crystal & symmetry & case & functional & remark & result \\
\hline
ordered Hg0.5Zn0.5S0.5Se0.5 & R3m, no. 160 & - & Stillinger-Weber (force field) & without LO-TO splitting & highest phonon wavenumber at q = 0 (without LO–TO splitting) 409 1/cm \\
Sn3HfS8 & P-3m1, no. 164 & two-dimensional crystal, 1L nanosheet & r2SCAN+D3(BJ) & - & energy of cleavage 0.3 J/m^2 \\
alpha-germanium(II) telluride(11-20) surface & R3m, no. 160 & thickness t = 4.2 Å & PBE & - & surface energy σ 0.2 J/m^2 \\
ReHf2S3Se3 & - & two-dimensional crystal & SCAN & doubtful & work function φ 5.7 eV \\